crystal  space group  system  method  remark  result
formation of Rh(C2H5)ClI(PF3)2 from RhCl(PF3)2 and CH3CH2I by gas-phase oxidative addition  -  -  r²SCAN-D4//ωB97X-D3(BJ)  the same calculation in ωB97M-V missed its lab check on transition metals' reaction enthalpies  Δ_rH(298 K) -113.6 kJ/mol
N_O defect in melt-quenched amorphous InGaZnO4 (quench rate: 3 K/ps)  -  O site, original bond lengths Ga–O 1.85 Å, Zn–O 1.96 Å, In–O 2.16 and 2.38 Å, E_F at the CBM, referenced to ½N2 and ½O2  r2SCAN  a learned potential made the glass; not checked against measurements, and a related check on crystals missed; one site in one model  formation energy at charge +1 5.76 eV; formation energy at charge -1 3.49 eV
amorphous InGaZnO_x (In/Ga/Zn molar ratio 1/1/2)  -  In atom (neighbours O at 2.06, 2.10, 2.11, 2.17 and 2.17 Å; nearest metal Zn at 3.07 Å; 4.1 Å from the defect) at an O vacancy (charge +1; the missing O was bonded to 3 In and 1 Zn; nearest metals In at 2.0 Å, Zn at 2.0 Å, In at 2.4 Å, In at 2.8 Å and Zn at 3.7 Å)  LAK on r²SCAN geometries  not checked against measurements; a learned potential made the glass; the isotropic part lacks core polarization; this form is never the stable one in HSE06  isotropic hyperfine constant A_iso of ¹¹⁵In 143 MHz; smallest-magnitude principal value of the ¹¹⁵In hyperfine tensor 139 MHz; intermediate-magnitude principal value of the ¹¹⁵In hyperfine tensor 140 MHz; ¹¹⁵In hyperfine interaction along the principal axis of strongest coupling 150 MHz
α-Ga2O3  R-3c  B on O's site  r²SCAN with HSE06 band edges  the host's gap may be too narrow  E(1−/2−) - E_VBM 4.32 eV; E_CBM - E(1−/2−) 0.32 eV
water-induced Ga–As bond scission in aqueous Ga(OH)2(H2O)-AsH2 (a molecular model of GaAs)  -  1 further explicit water, in pure water, hydrolysis  ωB97M-V/SMD//B3LYP-D4  this method missed its lab check; the metal has fewer neighbors than in many solids, so may react far more easily than its film; the metal may hold too few waters; ωB97M-V's barriers on metals are below measured ones  gas-phase electronic contribution to ΔG‡ at 25 °C 20.0 kJ/mol; continuum solvation component of the Gibbs free energy barrier at 25 °C 25.7 kJ/mol; ZPE contribution to ΔG‡ at 25 °C -4.4 kJ/mol; finite-temperature enthalpy correction to the Gibbs free energy barrier (without ZPVE) at 25 °C -5.0 kJ/mol; entropy correction (-TΔS) to the Gibbs activation energy at 25 °C 47.0 kJ/mol
OH-terminated m-HfO2(-111) (terminal OH: 2.3 nm⁻², bridging OH: 2.3 nm⁻²)  -  W atom (in F5W; bonded to 5 F, and to 2 O of the surface) of the adsorbed product of the step O-H* + WF6 → O-WF5* + HF, surface coverage 0.76 nm⁻²  PBEsol ΔSCF on r²SCAN+rVV10 geometries  its lab check passed, but had no case like this; its calibration, in a metal, may not carry over; the product may have lower forms; less sure, as electrons probably drifted into a level that the hole pulls down; functionals disagree widely; less sure for a transition metal in a compound  tungsten 4f7/2 ionisation energy referred to the adsorbate-free surface's vacuum level after calibration against a single measured line 41.09 eV
gas-phase abstraction Ru(cymene)(chd) + H → Ru(cyclo[C(CH(CH3)2)CHCHC(CH2)CHCH])(chd) + H2  -  chd: 1,3-cyclohexadiene, cymene: p-cymene  transition-state theory with Eckart tunneling on ωB97M-V//ωB97X-D3(BJ)  not checked against measurements  common logarithm of the high-pressure limiting rate coefficient in cm³ molecule⁻¹ s⁻¹ at 100 °C -14.6; common logarithm of the high-pressure limiting rate coefficient in cm³ molecule⁻¹ s⁻¹ at 200 °C -13.9; common logarithm of the high-pressure limiting rate coefficient in cm³ molecule⁻¹ s⁻¹ at 300 °C -13.4; common logarithm of the high-pressure limiting rate coefficient in cm³ molecule⁻¹ s⁻¹ at 400 °C -13.0
the gas-phase dissociation B(CH2tBu)Cl2⁻ → BCl2⁻ + CH2tBu  -  -  ωB97M-V//ωB97X-D3(BJ)  not checked against measurements  energy change on dissociation at 0 K 3.14 eV